Simulation summary

[PBEsol] zinc-blende cadmium telluride [F4̄3m], neutral tellurium-site vacancy, calculated in a cell of 32 atoms: mean radial shift ⟨Δr⟩ of the defect's first neighbours (negative if inward) = -0.131 Å, largest displacement magnitude among host-lattice atoms = 0.902 Å
[PBE+D3(BJ)] Te [C2], neutral Te vacancy (site 1 of 2), under -2% of biaxial strain in the (11-20) plane, 24-atom cell: mean radial shift ⟨Δr⟩ of the defect's first neighbours (negative if inward) = -0.103 Å, largest displacement magnitude among host-lattice atoms = 0.370 Å